DFT results

HfTiSnS₆, neutral titanium-on-hafnium antisite (TiHf) in a sheet, 36-atom cell | HSE06 hybrid DFT (remark: doubtful) | ionization energy 7.01 eV